DFT results

Task: estimate the r²SCAN with HSE06 band edges result for Rh on Ge's site in zinc-blende GeSi (F-43m) (in the growth that favours it most, with chemical potentials relative to the elements of -1.72 eV for Rh and 0 eV for Ge) (remark: not checked against measurements).
Answer: formation energy (charge +1, Fermi level at VBM) 1.75 eV, formation energy (charge 0, Fermi level at VBM) 2.11 eV, formation energy (charge -2, Fermi level at VBM) 4.15 eV, formation energy (charge -3, Fermi level at VBM) 5.83 eV and defect formation energy at mid-gap 2.11 eV

Q: What does TASK on r²SCAN geometries give for Si3Ge (P-4m2) with Al on 6.25% of the Ge sites (7.5×10²⁰ cm⁻³) (ordered alloy, periodic array of neutral dopants, at the undoped r2SCAN lattice, no spin-orbit coupling) (remark: the same calculation in HSE06 missed its lab check)?
A: The Drude optical mass parallel to c for the rigid valence bands of the undoped host with the same number of holes is 0.314 m0 and the m*_opt ⊥ c (rigid-band model of the undoped host at the same hole density) is 0.315 m0.